{"compound": "La-doped HfO2/SiO2 dielectric stack on the (001) surface of silicon", "system": "mean line of the regular Si atoms inside the amorphous SiO2 on the channel's lower face in a stack", "method": "PBEsol ΔSCF on HSE06 geometries", "remark": "one small model of the interface; includes this model's interface dipole", "core-level Si 2p binding energy (from the valence band maximum of Si, calibrated to one measured line) [eV]": 102.96}
{"compound": "Si2N2O/Si(001) interface", "system": "mean line of the regular Si atoms inside the Si in a stack", "method": "PBEsol ΔSCF on HSE06 geometries", "remark": "one small model of the interface", "core-level Si 2p binding energy (from the valence band maximum of Si, calibrated to one measured line) [eV]": 99.62}
{"compound": "a-HfO2 and a-SiO2 between two TiN(001) electrodes (+1.7 O/nm²)", "system": "Si atom (bonded to 4 O at 1.63 to 1.67 Å; 2.3 Å from the defect's centre; 3.5 Å into the amorphous SiO2 from the electrode's outer plane) at interstitial H (2.3 Å into the amorphous SiO2 from the electrode's outer plane) in a stack", "method": "r²SCAN ΔSCF", "remark": "atoms' shifts narrowly missed their lab check; one small model of the interface; the oxide's binding energies are probably too high", "core-level Si 2p binding energy (from the Fermi level, calibrated to one measured line) [eV]": 104.17}